With r²SCAN, we obtain for rhombohedral BaCd₂(AsO₄)₂ (R3̄, No. 148) a shear modulus of 32 GPa and an elastic modulus of 81 GPa.

Calculations on monoclinic TiSnWO₇ (Cm, No. 8) with r2SCAN+rVV10 yield a density of 5.85 g cm⁻³, a formation energy with respect to competing phases of 142 meV/atom and an E_coh of 6.06 eV per atom.

Calculations on BeSe (P63/mmc) with derived from diffusion Monte Carlo on cohesion (with LDA's fixed nodes) and from the RPA on formation and cohesion (on r2SCAN's orbitals) yield a RPA underestimation of the cohesive energy of 0.10 eV per atom.

Calculations on orthorhombic SrCaMoTe₄ (Pnma, No. 62) with r²SCAN yield an E_form of -0.98 eV per atom.

With r2SCAN+rVV10, we obtain for monoclinic ZrRuF₈ (C2/c, No. 15) an E_form of -2.96 eV per atom.

With r²SCAN, we obtain for tetragonal SrCuO (P4/nmm, No. 129) a density of 5.94 g cm⁻³, a formation energy with respect to competing phases of 161 meV/atom, an E_coh of 4.67 eV per atom and a total density of states (TDOS) at EF of 0.08 per eV per atom.

Calculations on Ni₂SiO₄ olivine with PBEsol+DMFT at 600 K yield a share of the density of states projected onto magnetic ions at the poorer edge of that gap of 0.00 %.

Calculations on In8C (P-3m1) with r²SCAN yield a density of 6.34 g cm⁻³, an E_coh of 2.92 eV per atom and a total density of states (TDOS) at EF of 0.44 per eV per atom.